marcasite-type RuP2; r²SCAN; distance to the next valence band 0.00 eV
BaAg2HfSe4 (I222); r²SCAN+rVV10; distance to the next valence band 1.66 eV
HgCuCsSe2 (Cmme); r²SCAN+rVV10; distance to the next valence band 0.13 eV
LaCuZnAs2 (P3m1); r²SCAN; distance to the next valence band 0.00 eV
InYO3 (P63cm); r²SCAN; distance to the next valence band 0.00 eV
SrIn2SnBr6 (R3); r²SCAN+rVV10; distance to the next valence band 0.08 eV
LiCuAl2S4 (I-4); r²SCAN; distance to the next valence band 0.00 eV
ReTlO2F4 (P-421m); r²SCAN+rVV10; distance to the next valence band 0.13 eV
AlSrNaF6 (Pna21); r²SCAN; distance to the next valence band 0.00 eV
ScLiCs2Cl6 (R-3m); r²SCAN+rVV10; distance to the next valence band 0.04 eV
Be4Te3Se (P-4m2); r²SCAN; distance to the next valence band 0.00 eV
ErTb3Li4Te8 (R-3m); r²SCAN+rVV10; distance to the next valence band 0.00 eV